Computed values

| Formula | Case | Functional | Remark | Result |
|---|---|---|---|---|
| an isolated pair of neutral Ga and I atoms | lowest electronic state found, head-on collision, by centre-of-mass energy | scalar-relativistic ωB97M-V | not checked against measurements | internuclear separation at closest approach for E = 1 eV 1.900 Å; internuclear separation at closest approach for E = 3 eV 1.821 Å; internuclear separation at closest approach for E = 10 eV 1.648 Å; internuclear separation at closest approach for E = 30 eV 1.418 Å; internuclear separation at closest approach for E = 100 eV 1.133 Å; internuclear separation at closest approach for E = 300 eV 0.894 Å |
| isolated Rh⁰–Rh⁰ atom pair | head-on approach along the lowest potential curve found, at the stated c.m. energy | scalar-relativistic r2SCAN | not checked against measurements | internuclear separation at closest approach for E = 1 eV 1.766 Å; internuclear separation at closest approach for E = 3 eV 1.694 Å; internuclear separation at closest approach for E = 10 eV 1.552 Å; internuclear separation at closest approach for E = 30 eV 1.369 Å; internuclear separation at closest approach for E = 100 eV 1.131 Å; internuclear separation at closest approach for E = 300 eV 0.913 Å |
| neutral Ar atom interacting with a neutral Xe atom in vacuum | head-on approach along the lowest potential curve found, at the stated c.m. energy | scalar-relativistic MP2 | the same calculation in r2SCAN missed its lab check on noble gases' repulsion below 80 eV | internuclear separation at closest approach for E = 1000 eV 0.603 Å; internuclear separation at closest approach for E = 3000 eV 0.4069 Å |
| neutral Se atom interacting with a neutral Rb atom in vacuum | head-on approach along the lowest potential curve found, at the stated c.m. energy | scalar-relativistic MP2 | not checked against measurements | internuclear separation at closest approach for E = 1 eV 2.110 Å; internuclear separation at closest approach for E = 3 eV 1.978 Å; internuclear separation at closest approach for E = 10 eV 1.726 Å; internuclear separation at closest approach for E = 30 eV 1.435 Å; internuclear separation at closest approach for E = 100 eV 1.127 Å; internuclear separation at closest approach for E = 300 eV 0.855 Å |
| neutral Lu atom interacting with a neutral Bi atom in vacuum | head-on approach along the lowest potential curve found, at the stated c.m. energy | scalar-relativistic ωB97M-V | not checked against measurements | internuclear separation at closest approach for E = 300 eV 1.029 Å; internuclear separation at closest approach for E = 1000 eV 0.780 Å; internuclear separation at closest approach for E = 3000 eV 0.589 Å |
| neutral Ni atom interacting with a neutral In atom in vacuum | head-on approach along the lowest potential curve found, at the stated c.m. energy | scalar-relativistic PBE0 | not checked against measurements | internuclear separation at closest approach for E = 1 eV 1.894 Å; internuclear separation at closest approach for E = 3 eV 1.783 Å; internuclear separation at closest approach for E = 10 eV 1.580 Å; internuclear separation at closest approach for E = 30 eV 1.357 Å; internuclear separation at closest approach for E = 100 eV 1.095 Å; internuclear separation at closest approach for E = 300 eV 0.851 Å |
| neutral Zn atom interacting with a neutral Cs atom in vacuum | head-on approach along the lowest potential curve found, at the stated c.m. energy | scalar-relativistic CCSD(T) | not checked against measurements | internuclear separation at closest approach for E = 1000 eV 0.651 Å; internuclear separation at closest approach for E = 3000 eV 0.4628 Å |
| neutral Li atom interacting with a neutral Fe atom in vacuum | head-on approach along the lowest potential curve found, at the stated c.m. energy | scalar-relativistic PBE0 | not checked against measurements | internuclear separation at closest approach for E = 1000 eV 0.2592 Å; internuclear separation at closest approach for E = 3000 eV 0.1491 Å |
| neutral Sn atom interacting with a neutral Bi atom in vacuum | head-on approach along the lowest potential curve found, at the stated c.m. energy | scalar-relativistic r2SCAN | not checked against measurements; lacks spin-orbit coupling, which matters here | internuclear separation at closest approach for E = 1 eV 2.099 Å; internuclear separation at closest approach for E = 3 eV 2.003 Å; internuclear separation at closest approach for E = 10 eV 1.813 Å; internuclear separation at closest approach for E = 30 eV 1.578 Å; internuclear separation at closest approach for E = 100 eV 1.295 Å |
| neutral Li atom interacting with a neutral Ti atom in vacuum | head-on approach along the lowest potential curve found, at the stated c.m. energy | scalar-relativistic MP2 | not checked against measurements | internuclear separation at closest approach for E = 1000 eV 0.2535 Å; internuclear separation at closest approach for E = 3000 eV 0.1385 Å |
| neutral Rh atom interacting with a neutral Te atom in vacuum | head-on approach along the lowest potential curve found, at the stated c.m. energy | scalar-relativistic MP2 | not checked against measurements; far from CCSD(T), as second order isn't enough | internuclear separation at closest approach for E = 3 eV 1.783 Å; internuclear separation at closest approach for E = 10 eV 1.650 Å |
| an isolated pair of neutral Zr and Pb atoms | lowest electronic state found, head-on collision, by centre-of-mass energy | scalar-relativistic PBE0 | not checked against measurements; lacks spin-orbit coupling, which matters here | internuclear separation at closest approach for E = 1 eV 2.145 Å; internuclear separation at closest approach for E = 3 eV 2.036 Å; internuclear separation at closest approach for E = 10 eV 1.821 Å; internuclear separation at closest approach for E = 30 eV 1.566 Å; internuclear separation at closest approach for E = 100 eV 1.258 Å |